At the GGA-PBEsol level, β-Nb2N shows a density of states within about 0.4 eV of the Fermi level of 0.414 states/eV per atom.
According to WC, VTa2NbO8 [Cmm2] has a density of states within about 0.4 eV of the Fermi level of 0.413 states/eV per atom, a spin polarisation near the Fermi level of 29.58 % and a largest spin moment on one atom of 2.018 μB.
At the PET-MAD-S 1.6 (machine-learned potential) level, the (110) surface of KHg2 [Imma] (8.6 Å film) shows a surface energy of 0.3 J/m².
At the GGA-PBEsol level, Bi substituting for Si (Bi_Si) (site 3 of 3) in Sn2Si3Ge5 [Cm] (sublattice concentration 1/9) shows a theoretical gap between filled and empty levels of 0.000 eV.
At the GGA-PBEsol level, the (110) surface of CoNiSi2 [P4/mmm] (9.8 Å film) shows a work function of 4.8 eV.
According to GGA-PBE, InGaZnO4 [R3m] has a formation energy of -1.6 eV per atom.
At the GGA-PBE level, HgZnSSe [R3m] (remark: doubtful: the gap is so narrow that the bands may be inverted) shows a mean electron effective mass of 0.03 electron masses.
At the HSE06 level, Bi substituting for Se (Bi_Se) (next to 1 Mo and 2 W) in a sheet of WMoS2Se2 (sublattice concentration 1/12) (remark: doubtful) shows an ionization potential of 6.2 eV.